Simulation summary

In the lab, CsBr (CsCl structure, Pm-3m) shows a shear modulus of 8.81 GPa (300 K, Hill average of single-crystal constants, ultrasonic pulse). In the lab, CsBr (cubic, Pm-3m) shows a Young's modulus of 23 GPa (293 K, polycrystalline average calculated from single-crystal elastic data). B1 cesium bromide was studied in DFT-PBEsol, where its shear modulus (Hill average) equals 5.71 GPa, its Young's modulus (Hill average) equals 14.88 GPa, its elastic constant C11 equals 29.99 GPa, its elastic constant C12 equals 3.85 GPa and its elastic constant C44 equals 3.03 GPa.
CaCu2Si2 (I4/mmm) was studied in PET-OMAD-S (machine-learned potential), where its shear modulus (Hill average) equals 60.59 GPa, its Young's modulus (Hill average) equals 150.2 GPa, its elastic constant C11 equals 174.6 GPa, its elastic constant C12 equals 39.26 GPa, its elastic constant C13 equals 63.55 GPa and its elastic constant C33 equals 186.9 GPa.